When a C interstitial defect (C_i) in m-HfO2 (N↑ − N↓ equivalent to 1 μB at q = -3 and 0 μB at q = -4, higher-lying local minimum at q = -4) is calculated with r2SCAN + one-dimensional multiphonon theory with HSE06 coupling (remark: one charge is never the lowest (negative U); the same atoms are lower as another defect; the repulsion is overstated; such values missed their lab check badly, and real capture can be far faster), the electron-capture cross section of the -3 charge state at 300 K, direct multiphonon process is 9.7e-21 cm².